DFT results

At the DFT (r2SCAN) level, nickel silicide (Ni9Si) (space group P-1, No. 2) shows a current spin polarisation (positive for majority spin) of 61 %, a smallest unscreened plasma frequency for any polarisation direction of 4.38 eV, a maximum plasma frequency over all directions of 4.89 eV, a ρλ product of 8.7 10⁻¹⁶ Ω m², a best-axis ρλ product of 7.6 10⁻¹⁶ Ω m² and a highest ρλ among the transport axes of 10.1 10⁻¹⁶ Ω m².

According to DFT (r2SCAN), intermetallic Zr5TaNi6 (space group Amm2, No. 38) has a current spin polarisation (positive for majority spin) of 0.00 %, a smallest unscreened plasma frequency for any polarisation direction of 2.58 eV, a maximum plasma frequency over all directions of 3.12 eV, a ρλ product of 19.9 10⁻¹⁶ Ω m², a best-axis ρλ product of 16.2 10⁻¹⁶ Ω m² and a highest ρλ among the transport axes of 25.6 10⁻¹⁶ Ω m².

According to DFT (r2SCAN), β1-trinickel silicide has a current spin polarisation (positive for majority spin) of 0.00 %, a smallest unscreened plasma frequency for any polarisation direction of 1.96 eV, a maximum plasma frequency over all directions of 1.96 eV, a ρλ product of 24.1 10⁻¹⁶ Ω m², a best-axis ρλ product of 24.1 10⁻¹⁶ Ω m² and a highest ρλ among the transport axes of 24.1 10⁻¹⁶ Ω m².

According to DFT (r2SCAN), iron monoaluminide (space group P4/mmm, No. 123) has a current spin polarisation (positive for majority spin) of 0.00 %, a smallest unscreened plasma frequency for any polarisation direction of 4.58 eV, a maximum plasma frequency over all directions of 5.01 eV, a ρλ product of 10.5 10⁻¹⁶ Ω m², a best-axis ρλ product of 9.4 10⁻¹⁶ Ω m² and a highest ρλ among the transport axes of 11.1 10⁻¹⁶ Ω m².